LAK run on rock-salt YSb (Fm-3m), r2SCAN structure (remark: without dispersion, so weakly bound layers or chains may lie too far apart) finished: v_F (Fermi-surface average) = 7.17 ×10⁵ m/s
harmonic transition-state theory on RPBE//rev-vdW-DF2 run on the reaction Al(Me-amd)I2* → Al(Me-amd)I* + I* on Al/Co-terminated CoAl(110), Me-amd: N,N'-dimethylacetamidinate (remark: an adsorbate has partly split) finished: log10(k_f/s⁻¹) at 200 °C = 11.2, log10(k_f/s⁻¹) at 300 °C = 11.5, log10(k_f/s⁻¹) at 400 °C = 11.6